Simulation summary

rutile GeO2 (P42/mnm), Pt on Ge's site, charge +1, spin 1/2, about D2h symmetry, nucleus: Ge with 6 O at 1.85 to 1.92 Å, 2.94 Å from the atom with the most spin, mean of 2 alike; HSE06 (remark: the sign means little, as η is near 1); ⁷³Ge quadrupolar coupling constant 20.7 MHz; η 0.90